Simulation summary

La-doped monoclinic Hf0.75Zr0.25O2 (P21/c) with La on 12.5% of cation sites and charge-compensating vacancies on 3.12% of O sites, stress-free, one quasi-random Hf21Zr7La4O62 cell
functional: r2SCAN+rVV10
effective coordination of O atoms: 3.3
mean bond distance of O to its bonded neighbours: 2.141 Å